Crystal & Space group & Theory & Result \\
\hline
Y3PtO & Cmcm, no. 63 & r2SCAN meta-GGA & L* value 75; a* value -4; b* coordinate in CIELAB colour space 14; chroma (C*ab) 15 \\
Mn3CAs & Cmcm, no. 63 & r2SCAN meta-GGA & elastic constant C44 61.3 GPa; elastic constant C55 84.4 GPa; elastic constant C66 74.7 GPa \\
TaSb3S8 & R-3m, no. 166 & r²SCAN+rVV10 & N(EF) 0.37 per eV per atom \\
BaCmSi4N7 & P63mc, no. 186 & r2SCAN meta-GGA & separation of the two highest valence bands in the VBM spin channel 0.00 eV \\